Calculated properties

the gas-phase dissociative ionization e⁻ + Ga(EtCp)Me2 → Ga(EtCp)Me⁺ + CH3 + 2 e⁻ / PBE0-D3(BJ)//ωB97X-D3(BJ) (remark: not checked against measurements) / 0 K thermochemical limit for the reaction: 8.25 eV
reaction Ir(EtCp)(chd)* → Ir(cyclo[CH2CHCHCHCHCH])(EtCp)* + H* on Ir(111), chd: 1,3-cyclohexadiene / rev-vdW-DF2 / d(C–H) at the transition state for the bond being cleaved: 1.61 Å / ν‡ (magnitude of the imaginary frequency, fixed slab): 441 cm^-1 / net QTAIM charge on the adsorbate in the transition state: 0.55 e / ZPVE correction to the forward barrier height: -0.06 eV
the gas-phase dissociation SiCl2(NEt2)⁻ → SiCl(NEt2)⁻ + Cl / ωB97M-V//ωB97X-D3(BJ) (remark: not checked against measurements) / dissociation energy (T = 0 K): 4.86 eV
Si(111) with one H bonded to every outermost Si atom, etch step (*Si)GeCl3 + H(g) → *Si• + GeHCl3(g) (H• breaking the last Ge-Si back bond, from the Ge side), surface area of 1.15 nm² per cell / rev-vdW-DF2//r2SCAN+rVV10 (remark: r2SCAN+rVV10 missed its lab check on barriers; its electronic state is in doubt; semilocal DFT tends to lower or remove radicals' barriers; the saddle covers only a later part of the step; the saddle covers only part of the step) / activation energy of the reverse reaction, measured from the adsorbed products: 0.44 eV
pristine TiN (100) facet, C atom (in C5H2F5O2; bonded to 3 F and C) of reacted hexafluoroacetylacetone (enol) (split into C5H2F5O2 (on Ti) and F (on Ti)), at a coverage of 0.86/nm² / r2SCAN on r2SCAN+rVV10 geometries (remark: other products may be lower) / Bader atomic charge q(C) in the electronic ground state: 1.75 e / Bader charge on C in the core-hole state, including the charge of the hole: 0.71 e / Bader electrons gained by the adsorbate upon core-hole creation (overestimates the charge transfer): 0.82
the reaction CH3C(CH)CH2* → CH3C(CH)CH* + H* on Mo(321) / optB88-vdW//rev-vdW-DF2 (remark: the same calculation in rev-vdW-DF2 missed its lab check) / activation barrier relative to the adsorbed reactant: 0.55 eV
Sn_Ta defect 1.2 Å beneath the Si-terminated (101̄2) surface of TaSi₂, off-site relaxation of Sn / BEEF-vdW on rescaled rev-vdW-DF2 geometries (remark: the same calculation in rev-vdW-DF2 missed its lab check on pure metals; reference state: metastable, as a structure with a displaced host atom lies lower) / segregation energy E_seg with respect to the same type of site at a depth of 4.2 Å (negative if this site is favoured): -3.35 eV
the reaction SiClI3* → SiI3* + Cl* on Ni/Si-terminated NiSi(111) / rev-vdW-DF2 (remark: not checked against measurements) / reaction energy for separately adsorbed reactants and products: -1.77 eV